| Crystal | Space group | Theory | Result |
|---|---|---|---|
| Sr3Au8Bi | R3m | r2SCAN | resistivity times mean free path along worst axis 70.2 ×10⁻¹⁶ Ω m² |
| Ru3B | Cmcm | r2SCAN | nearest neighbours (Ru–B) 2.16 Å |
| FePt2Cu | Pmmm | r2SCAN | interband ε2 (0.5 eV) 17; interband ε2 (0.75 eV) 18; interband ε2 (1 eV) 22; interband ε2 (1.25 eV) 28; interband ε2 (1.5 eV) 30; interband ε2 (2 eV) 28 |
| Tl2PbMnO6 | R3 | r2SCAN | nearest neighbours (Mn–O) 1.92 Å; nearest neighbours (Tl–O) 2.20 Å; nearest neighbours (Pb–O) 2.34 Å |